Simulation summary

Formula & Case & Functional & Remark & Result \\
\hline
6-atom Sb cluster on the bare, p(2×2)-reconstructed Si(100) surface with buckled dimers & most stable configuration found, no reaction with the surface & r2SCAN+rVV10 & this method missed its lab check & cluster binding energy per atom with respect to atoms in vacuum (> 0 if bound) 3.56 eV; binding energy relative to separate adsorbed clusters of 4 and 2 atoms (positive if bound) -0.33 eV; binding energy relative to separate adsorbed clusters of 3 and 3 atoms (positive if bound) 1.46 eV \\
Nb_6/ML-WS2 (ML = monolayer) & most stable configuration found, no reaction with the surface & rev-vdW-DF2 & the same calculation in r2SCAN+rVV10 missed its lab check; the program warned about an electronic state & cluster binding energy per atom with respect to atoms in vacuum (> 0 if bound) 5.13 eV \\